Calculated properties

Within r2SCAN, Pb2BiO6 (P-3) is found to have a bulk modulus of 100 GPa. Within r2SCAN+rVV10, GaMo$_3$Se$_3$ (P$\bar{3}$) is found to have a bulk modulus of 45 GPa. Within r2SCAN, SrNi$_5$ (Cmcm) is found to have a density of 6.99 g/cm³, an energy above competing phases of 53 meV/atom, a cohesive energy of 4.14 eV/atom and a states at Fermi level of 1.07 per eV per atom. Ag2Cu3O6 (P-1) was studied in r2SCAN, where its shear modulus equals 24 GPa and its Young's modulus equals 66 GPa. HoCdMnScO$_6$ (P$\bar{1}$) was studied in r2SCAN+U, where its formation energy equals -2.84 eV per atom. Within r2SCAN, the (170) surface plane of TaNiB (Cmcm) (non-spin-polarized) is found to have a surface energy of 3.25 J/m². Co$_3$AuO$_6$ (P2/m) was studied in r2SCAN+U, where its calculated least direct gap equals 1.46 eV. Th7Cd2As5 (Cmmm) was studied in r2SCAN, where its shear modulus equals 36 GPa and its Young's modulus equals 96 GPa. Within r2SCAN+rVV10, WSb$_2$Se$_5$ (R3m) is found to have a volume of 26.8 Å³ per atom. Within r2SCAN+U, ZnMn$_3$O$_4$ (Pmm2) is found to have a net magnetic moment of 0.00 μB per atom. Within r2SCAN, Mn$_2$IrPd (P4/mmm) is found to have a formation energy of -0.33 eV per atom. TiSnWO$_7$ (C2) was studied in r2SCAN+rVV10, where its calculated band gap equals 2.81 eV. LaPdCu2 (Pmma) was studied in a learned potential, at 300 K with vibrations, on a structure that the potential relaxed and DFT didn't, where its volume at 300 K with vibrations by a learned potential equals 18.10 Å³ per atom. FeNi3Ge4 (Pm) (double counting: fixed, bands: r2scan, kelvin: 600) was studied in r2SCAN+DMFT at 600 K with a fixed double counting, where its magnetic ions' share of the states at the poorer edge of the gap by DMFT, taken as 0 if there is no gap or a wide band sets it equals 0.00 %. ZrTaV$_2$Se$_6$ (R$\bar{3}$) was studied in r2SCAN+rVV10, where its net magnetic moment equals 0.00 μB per atom. Co$_2$ZnGe (P$\bar{6}$m2) was studied in r2SCAN, where its shear modulus equals 74 GPa and its Young's modulus equals 190 GPa. Within r2SCAN+rVV10, HgReO$_3$ (Pmma) (non-spin-polarized) is found to have a volume of 15.7 Å³ per atom. CrFeP$_2$ (Pmn2$_1$) was studied in r2SCAN, where its bulk modulus equals 150 GPa. Within r2SCAN, MnGaSi (Cmmm) is found to have a density of 5.93 g/cm³, an energy above competing phases of 93 meV/atom, a cohesive energy of 3.71 eV/atom and a states at Fermi level of 0.19 per eV per atom. Zr2VAl3 (P63/mmc) was studied in PBEsol, where its density equals 5.00 g/cm³ and its states at Fermi level equals 0.64 per eV per atom. Within r2SCAN+U, IrV$_2$O$_5$ (Cc) is found to have a net magnetic moment of 0.38 μB per atom. Nb$_5$Tc$_3$O$_{23}$ (R3) was studied in r2SCAN, where its density equals 4.02 g/cm³, its energy above competing phases equals 28 meV/atom and its cohesive energy equals 5.94 eV/atom. Within r2SCAN, V$_8$Mn$_{12}$C$_5$ (Pmmm) (remark: the magnetic order is undecided) is found to have a net magnetic moment of 0.29 μB per atom. Sr2CuNiCoFeN4 (Pccm) was studied in r2SCAN, where its net magnetic moment equals 0.00 μB per atom. Li$_5$NbO$_4$ (P1) was studied in r2SCAN, where its density equals 3.58 g/cm³, its energy above competing phases equals 110 meV/atom and its cohesive energy equals 4.69 eV/atom. The (001) surface plane of CsFeMoO$_5$ (Pnma) was studied in r2SCAN, where its ionization potential equals 5.88 eV. Mg$_3$NiU$_2$Ru$_3$SbO$_{20}$ (Cmm2) was studied in HSE06, where its calculated least direct gap equals 1.12 eV. Within r2SCAN, KMgH3 (Pm-3m) is found to have a formation energy of -0.36 eV per atom. Within r2SCAN, HfTa$_2$W$_4$ (R$\bar{3}$m) (non-spin-polarized) is found to have a volume of 17.1 Å³ per atom. Within r2SCAN, RuNb$_2$O$_5$ (Cm) is found to have a volume of 14.0 Å³ per atom. Within r2SCAN, Sr3Y2P4 (Cmcm) is found to have a density of 3.65 g/cm³, an energy above competing phases of 72 meV/atom and a cohesive energy of 4.48 eV/atom. Li6Ni2CuN3 (P-31m) was studied in r2SCAN, where its density equals 3.45 g/cm³, its energy above competing phases equals 18 meV/atom, its cohesive energy equals 3.46 eV/atom and its states at Fermi level equals 0.27 per eV per atom.